(101) face of α-cristobalite (SiO$_2$) bearing 4.9 single silanols (≡Si–OH) per square nanometre, reaction O-SiHCl2* + H2O2 → O-SiHCl(OOH)* + HCl (co-reactant's ligand exchange; following O-H* + SiHCl3 → O-SiHCl2* + HCl; the grafted Si is bonded to one O of the surface), lateral cell size 1.63 nm² by transition-state theory on HSE06-D3(BJ)//r2SCAN+rVV10 (remark: r2SCAN+rVV10 missed its lab check on barriers; a higher saddle may lie on the way) -> log10 of the rate constant of crossing the barrier in s⁻¹ (from the adsorbed state, 300 °C) 6.0, log10 of the rate constant of crossing the barrier in s⁻¹ (from the adsorbed state, 400 °C) 6.7